compound	symmetry	case	theory	remark	formation energy [eV]
MnPd₆Al	P4/mmm	neutral antisite Al on the Mn sublattice, 32-atom cell, from the pure elements	BEEF-vdW	doubtful: it includes the strain energy of another functional's geometry	-1.27
FeCo₁₄Ge	P4/mmm	neutral vacancy on the Co sublattice (site 1 of 5), 32-atom cell, from the pure elements	DFT (PBEsol)	-	2.35
InSb₄Te₇	P-3m1	neutral B interstitial, 36-atom cell, from the pure elements	rev-vdW-DF2	-	1.92
Ti₆TaCo₅	Immm	neutral vacancy on the Co sublattice (site 1 of 3), 24-atom cell, from the pure elements	PET-OMat-S (machine-learned potential)	-	1.69
Au₂AgCuIn₂	P-4m2	neutral antisite Au on the Ag sublattice, 24-atom cell, from the pure elements	SevenNet-0 (machine-learned potential)	doubtful: it relaxed to a cell whose proportions differ from the given one's by over 8%	-0.18
Hf₂Pt₉Bi	P4/mmm	neutral antisite Hf on the Pt sublattice (site 3 of 4), 24-atom cell, from the pure elements	OFR2	doubtful: it includes the strain energy of another functional's geometry	0.50
WTlOBr₄	C2/m	neutral vacancy on the Br sublattice (site 1 of 2), 28-atom cell, from the pure elements	r²SCAN+rVV10	-	2.68
CrGe2F6	P-1	neutral F vacancy (site 2 of 3), 36-atom cell, from the pure elements	hybrid DFT (HSE06)	doubtful: it includes the strain energy of another functional's geometry	4.80
In₃Au₃PdSn₂	P3m1	neutral vacancy on the In sublattice (6-fold site), 36-atom cell, from the pure elements	vdW-DF-C09	doubtful: it includes the strain energy of another functional's geometry	1.10
Pt₅S₄Se₆	P-3m1	neutral vacancy on the Pt sublattice (site 3 of 3), 60-atom cell, from the pure elements	HSE06+D3(BJ)	doubtful: it includes the strain energy of another functional's geometry	5.33
Ir3NiSi2	P-4m2	neutral Ir vacancy (site 3 of 3), 24-atom cell, from the pure elements	MACE-MPA-0 (machine-learned potential)	-	1.76
TaW4Mo3	Pmmm	neutral Mo-on-Ta antisite, 32-atom cell, from the pure elements	DFT (PBEsol)	-	0.28
K₂YBiS₄	P2/m	neutral vacancy on the Y sublattice, 32-atom cell, from the pure elements	MS2	doubtful: it includes the strain energy of another functional's geometry	9.90
In₅NP₂As₂	Cm	neutral antisite As on the P sublattice (site 2 of 2), 30-atom cell, from the pure elements	DFT (r2SCAN)	-	0.01
ScTe₃	-	neutral vacancy on the Sc sublattice in a sheet, 32-atom cell, Sc-rich	hybrid DFT (HSE06)	doubtful: it includes the strain energy of another functional's geometry	5.08
WPdNi₄	F-43m	neutral vacancy on the W sublattice, 24-atom cell, from the pure elements	hybrid DFT (HSE06)	doubtful: it includes the strain energy of another functional's geometry	2.57
MgZn₇O₈	C2	neutral vacancy on the O sublattice (site 2 of 4), 32-atom cell, from the pure elements	DFT (r2SCAN)	-	4.10
ScGeSbTe4	Cm	neutral Sc vacancy (site 2 of 2), 42-atom cell, from the pure elements	r²SCAN+SOC	doubtful: it includes the strain energy of another functional's geometry	4.49
HfPt6Ga	P4/mmm	neutral Hf vacancy, 32-atom cell, from the pure elements	hybrid DFT (HSE06)	doubtful: it includes the strain energy of another functional's geometry	6.16
Ga₆P₅Sb	P3m1	neutral vacancy on the Ga sublattice (site 5 of 6), 48-atom cell, from the pure elements	MACE-MPA-0 (machine-learned potential)	-	2.79
Hf₂ZrTiSe₈	P1	neutral vacancy on the Se sublattice (site 8 of 8), 24-atom cell, from the pure elements	r²SCAN+D3(BJ)	-	3.78
Hf3GeO8	P2/m	neutral Hf vacancy (site 1 of 2), 24-atom cell, from the pure elements	DFT (LDA)	doubtful: it includes the strain energy of another functional's geometry	18.12
ZrTi₂Fe₃	P4/mmm	neutral vacancy on the Fe sublattice (next to 6 Fe, 4 Ti and 4 Zr), 54-atom cell, from the pure elements	DFT (r2SCAN)	doubtful	0.90
CrIr₅	Amm2	neutral vacancy on the Ir sublattice (site 2 of 5), 36-atom cell, Cr-rich	rSCAN	doubtful: it includes the strain energy of another functional's geometry	1.61